Within PBEsol ΔSCF on HSE06 geometries, a Si atom (bonded to 1 F at 1.58 Å and 3 O at 1.60 to 1.61 Å; bonded to the added F; 5.9 Å into the amorphous SiO2 from the interface) at an O dangling bond (backed by one Si) with F in place of the O (charge 0; 5.8 Å into the amorphous SiO2 from the interface) in a stack of SiO2 on Si0.75Ge0.25(110) strained to Si (remark: atoms' shifts narrowly missed their lab check; one small model of the interface; the frozen core made Si's shifts 12% too large in test molecules) is found to have a core-level Si 2p binding-energy shift (relative to the same atom without the defect) of 0.48 eV, an initial-state part of the Si 2p shift (relative to the same atom without the defect) of 0.39 eV and a final-state (screening) part of the Si 2p shift (relative to the same atom without the defect) of 0.09 eV.